Calculated properties

Au₂MnGeS₄ [I4̄2m] by PBE -> mean density of states in a window of roughly ±0.2 eV centred on E_F 0.109 states/eV per atom, spin polarisation near the Fermi level 23.86 %, largest local magnetic moment (spin contribution) 4.494 μB
Cd₄SSeTe₂ [Pm] by Stillinger-Weber (force field) (remark: without LO-TO splitting) -> maximum zone-center phonon frequency (no LO-TO splitting) 339 1/cm
Al₃SbAs₂ [P3m1], -1.5% equibiaxial strain in (0001) by GLLB-SC -> directional harmonic mean hole mass ⟨1/m_h*⟩⁻¹ 0.267 m_e
MnS₂O₆ [P2₁/c] by r²SCAN -> magnetic moment per atom 0.00 Bohr magnetons per atom
B2NP [P3m1] by PBEsol -> effective mass of electrons 0.41 m_e
TaSiCSn [R3m] by rev-vdW-DF2 -> E_form 0.39 eV/atom
OsSb₂ [Pnnm] by GLLB-SC -> effective mass of electrons 0.64 m_e
InAlSb2 [R3m], -0.75% biaxial strain in the (0001) plane by MACE-MPA-0 (machine-learned potential) -> ΔE vs. the undeformed cell 1.044 meV atom⁻¹, average of the two in-plane principal stresses (tension taken as positive) -0.688 GPa
Mg2ZnAs2 [I4/mmm] by PBEsol -> wavenumber of the lowest-lying optical phonon at the Brillouin zone centre (negative if imaginary) -27.07 1/cm
ZrSnTe₄, freestanding sheet by LDA -> mean density of states in a window of roughly ±0.2 eV centred on E_F 0.354 states/eV per atom
PbZnSe₂ [P3m1], in the unit cell of PbZnS₂ by rVV10 -> theoretical band-gap energy 0.00 eV
Mn₃Ge [P6₃/mmc], +1.2% equibiaxial strain in (101̄0) by PBE -> volume per atom 12.2 Å3/atom
Li₂HgBi [F4̄3m] by PET-OMat-S (machine-learned potential) -> volume per atom 23.1 Å3/atom
defect chalcopyrite HgGa2S4 [I-4], +2% uniaxial strain along [001] by PBEsol -> static k value 11.5
ordered HgS₀.₇₅Te₀.₂₅ [P4̄m2], Pmm2 ordering by Stillinger-Weber (force field) -> ΔE vs. P4̄m2 order 0.000 meV atom⁻¹
Ga₃PAs₂ [Imm2] by PBEsol -> S-wave velocity of the polycrystalline material 3.061 km s⁻¹, Debye temperature Θ_D from the average sound velocity 361.9 K